RuNi in R-3m, (11-20) surface, 5.2 Å film by PET-OMat-S (machine-learned potential) -> γ_surf 2.4 J m⁻²
CGe2Si5(1 0 0) slab in I-4, 5.3 Å thick by SCAN (remark: doubtful: it includes the strain energy of another functional's geometry) -> γ_surf 1.3 J m⁻²
ordered Ga0.5Al0.5N, film, in (100) orientation,, ~10 Å thick ({11-20} of the parent hexagonal lattice), outermost Al replaced by Sb by HSE06@PBE -> EA 2.6 eV
InScO3 in R3c, (11-20) surface, 8.2 Å film by HSE06 hybrid DFT -> computed direct gap Eg,dir 3.307 eV
rhombohedral graphite (C) in R-3m by rev-vdW-DF2 (remark: doubtful: the k-mesh, or the interpolation on it, may be too coarse) -> c 9.892 Å, density 2.298 g/cm3, mean interlayer d-spacing 3.297 Å; vs measured: a = 2.46, c = 10.03 Å (graphite 3R); C (phase not stated): density = 3.5 g/cm³ (293 K, higher of two allotrope values)
Al2GaInO6 in R3 by GGA-PBEsol -> mh* (harmonic average over directions) 1.633 m0, Voigt–Reuss–Hill shear modulus 108.9 GPa, VRH Young's modulus 277.7 GPa, single-crystal elastic constant C11 394.9 GPa, single-crystal elastic constant C12 162.6 GPa, single-crystal elastic constant C13 109.3 GPa
Al12As8PSb3 in Cm by DFT-LDA -> computed bandgap 1.3 eV
MoN2Zr in P-6m2 by GGA-PBEsol -> single-crystal elastic constant C33 610.4 GPa, single-crystal elastic constant C44 174.4 GPa
Bi2FeO6Ru in R3 by r2SCAN+rVV10 (remark: not the ground state) -> average DOS within approximately ±0.4 eV of the Fermi level 0.479 states/eV per atom, DOS spin polarization near EF 31.56 %, largest single-site spin moment (m_max) 3.730 μB
As2BGa(11-20) slab in R3m, 3.7 Å thick by RPBE (remark: doubtful: it includes the strain energy of another functional's geometry) -> γ_surf 0.2 J m⁻²
GeNi6Pt2Si3 in Pm, neutral point defect v_Si (site 2 of 3), 24-site supercell by GGA-PBEsol (remark: doubtful: the average over energy may be far from the value at the Fermi level itself, and can even change the other way) -> average DOS within approximately ±0.4 eV of the Fermi level 0.471 states/eV per atom
FeNiSb in R3m by r2SCAN+rVV10 -> computed ε(lowest unoccupied) − ε(highest occupied) 0.000 eV
Ni3Sn in P63/mmc, neutral point defect v_Ni, 24-site supercell by GGA-PBE -> average DOS within approximately ±0.4 eV of the Fermi level 0.828 states/eV per atom
Ga2Al3P4As in Cm by GGA-PBEsol -> lattice parameter along the a axis 12.89 Å, unit-cell parameter b 3.888 Å, c 9.526 Å
AlSb in F-43m, (110) surface, 4.4 Å film by HSE06@PBE -> EA 3.5 eV; vs measured: electron affinity = 3.65 eV (single crystal, (110) face, photoelectric threshold minus gap)
I2Li4PbSe2 in P4/mmm, point defect Te_I (8-fold site), 1 of 8 replaced by DFT-LDA (remark: doubtful) -> net μ_spin per cell 0.212 μB, largest single-site spin moment (m_max) 0.013 μB